DFT results

Y$_3$ThGe$_3$ (R3c, #161) by r²SCAN → crystallographic density D$_x$ 6.69 g/cc, decomposition energy ΔE$_d$ (compound minus competing phases) 42 meV per atom, cohesive energy of the solid 5.19 eV atom⁻¹, Fermi-level density of states 0.73 per eV per atom